When tetragonal Zn3Tl4F10 (No. 139) is calculated with r2SCAN, the closest Zn–F contact distance is 1.99 angstrom and the closest Tl–F contact distance is 2.90 angstrom.
We ran r²SCAN+rVV10 on C14H30O22S2Zn (P-1) and found that its closest H–O contact distance is 0.97 angstrom, its closest H–C contact distance is 1.08 angstrom, its closest C–O contact distance is 1.24 angstrom, its shortest C–C distance is 1.38 angstrom, its closest O–S contact distance is 1.45 angstrom and its closest Zn–O contact distance is 2.06 angstrom.
When TiRh2Pd (P4/mmm) is calculated with r2SCAN, the closest Rh–Pd contact distance is 2.70 angstrom and the closest Ti–Rh contact distance is 2.70 angstrom.
When BaCuO2 (R-3m) is calculated with r2SCAN, the closest Cu–O contact distance is 1.72 angstrom and the closest Ba–O contact distance is 2.69 angstrom.
We ran r2SCAN on rhombohedral AlGa4Mg2Ba (No. 166) and found that its closest Ga–Al contact distance is 2.62 angstrom, its closest Mg–Ga contact distance is 2.80 angstrom and its closest Ba–Ga contact distance is 3.45 angstrom.
When monoclinic Ag2Mg3Sr (No. 12) is calculated with r2SCAN, the shortest Ag–Ag distance is 2.70 angstrom, the closest Mg–Ag contact distance is 2.76 angstrom and the closest Sr–Ag contact distance is 3.47 angstrom.
We ran r2SCAN on orthorhombic Fe14MnGe (No. 65) and found that its shortest Fe–Fe distance is 2.44 angstrom, its closest Fe–Ge contact distance is 2.49 angstrom and its closest Mn–Fe contact distance is 2.49 angstrom.
When tetragonal Al5Co4Cr (No. 123) is calculated with r2SCAN, the closest Co–Al contact distance is 2.45 angstrom and the closest Cr–Al contact distance is 2.73 angstrom.
When orthorhombic AgY2Ge3 (No. 69) is calculated with r2SCAN, the shortest Ge–Ge distance is 2.43 angstrom, the closest Ag–Ge contact distance is 2.45 angstrom and the closest Y–Ge contact distance is 3.12 angstrom.
We ran r2SCAN on Tl2Pd2O7 (Fd-3m) and found that its closest Pd–O contact distance is 1.99 angstrom and its closest Tl–O contact distance is 2.19 angstrom.
When monoclinic Cu3Te2O6Cl2 (No. 12) is calculated with r²SCAN+U+rVV10, the closest Te–O contact distance is 1.84 angstrom, the closest Cu–O contact distance is 1.90 angstrom and the closest Cu–Cl contact distance is 2.30 angstrom.
When monoclinic Nb4TaHf (No. 12) is calculated with r2SCAN, the shortest Nb–Nb distance is 2.75 angstrom, the closest Ta–Nb contact distance is 2.90 angstrom and the closest Hf–Nb contact distance is 2.96 angstrom.
When rhombohedral SnPbLi2Cl6 (No. 146) is calculated with r²SCAN+rVV10, the closest Li–Cl contact distance is 2.44 angstrom, the closest Sn–Cl contact distance is 2.71 angstrom and the closest Pb–Cl contact distance is 2.82 angstrom.
When GaCr3Te6 (P3m1) is calculated with r²SCAN+rVV10, the closest Ga–Te contact distance is 2.62 angstrom and the closest Cr–Te contact distance is 2.68 angstrom.
When tetragonal Mn2PrBaO6 (No. 123) is calculated with r²SCAN+U, the closest Mn–O contact distance is 1.93 angstrom, the closest Pr–O contact distance is 2.64 angstrom and the closest Ba–O contact distance is 2.76 angstrom.
We ran r²SCAN+rVV10 on monoclinic Zn2TlCsCl6 (No. 15) and found that its closest Zn–Cl contact distance is 2.21 angstrom, its closest Tl–Cl contact distance is 3.10 angstrom and its closest Cs–Cl contact distance is 3.51 angstrom.
We ran r2SCAN on rhombohedral MnMg2Lu3S8 (No. 166) and found that its closest Mg–S contact distance is 2.42 angstrom, its closest Mn–S contact distance is 2.54 angstrom and its closest Lu–S contact distance is 2.64 angstrom.
We ran r2SCAN on monoclinic Li2B2S7 (No. 15) and found that its closest B–S contact distance is 1.90 angstrom and its closest Li–S contact distance is 2.63 angstrom.
We ran r2SCAN on monoclinic CoCaC2 (No. 9) and found that its shortest C–C distance is 1.35 angstrom, its closest Co–C contact distance is 1.89 angstrom and its closest Ca–C contact distance is 2.63 angstrom.
When trigonal FeLuTeO6 (No. 163) is calculated with r²SCAN+U, the closest Te–O contact distance is 1.92 angstrom, the closest Fe–O contact distance is 2.02 angstrom and the closest Lu–O contact distance is 2.25 angstrom.
We ran r²SCAN+rVV10 on cubic TcRb2Br6 (No. 225) and found that its closest Tc–Br contact distance is 2.52 angstrom and its closest Rb–Br contact distance is 3.68 angstrom.
When triclinic C12H13N3O3 (No. 2) is calculated with r²SCAN+rVV10, the closest H–O contact distance is 0.98 angstrom, the closest H–N contact distance is 1.04 angstrom, the closest C–H contact distance is 1.08 angstrom, the closest C–O contact distance is 1.26 angstrom, the closest C–N contact distance is 1.33 angstrom and the shortest C–C distance is 1.35 angstrom.
When trigonal Al2InGe2 (No. 164) is calculated with r2SCAN, the closest Al–Ge contact distance is 2.56 angstrom and the closest In–Ge contact distance is 3.00 angstrom.
We ran r2SCAN on monoclinic Pd4Mg7La3 (No. 12) and found that its closest Mg–Pd contact distance is 2.69 angstrom and its closest La–Pd contact distance is 3.07 angstrom.
When trigonal Mg2CeLiGe2 (No. 164) is calculated with r2SCAN, the closest Mg–Ge contact distance is 2.70 angstrom, the closest Li–Mg contact distance is 2.82 angstrom and the closest Ce–Ge contact distance is 3.16 angstrom.
We ran r²SCAN+rVV10 on monoclinic In5I5Cl (No. 12) and found that its closest In–Cl contact distance is 3.14 angstrom and its closest In–I contact distance is 3.20 angstrom.
We ran r2SCAN on HfTa3N6 (P21/m) and found that its closest Ta–N contact distance is 2.01 angstrom and its closest Hf–N contact distance is 2.26 angstrom.
When Rb2AmCl6 (I4/m) is calculated with r²SCAN+rVV10, the closest Am–Cl contact distance is 2.56 angstrom and the closest Rb–Cl contact distance is 3.40 angstrom.
We ran r2SCAN on TiPd5Sb (P4/mmm) and found that its closest Pd–Sb contact distance is 2.70 angstrom, its shortest Pd–Pd distance is 2.74 angstrom and its closest Ti–Pd contact distance is 2.74 angstrom.
When Mg5Ag (P4/mmm) is calculated with r2SCAN, the closest Mg–Ag contact distance is 2.85 angstrom and the shortest Mg–Mg distance is 3.10 angstrom.
When orthorhombic ReCe2C2 (No. 62) is calculated with r2SCAN, the closest Re–C contact distance is 1.95 angstrom and the closest Ce–C contact distance is 2.58 angstrom.
When trigonal IrAlScO6 (No. 163) is calculated with r2SCAN, the closest Al–O contact distance is 1.89 angstrom, the closest Ir–O contact distance is 1.92 angstrom and the closest Sc–O contact distance is 2.13 angstrom.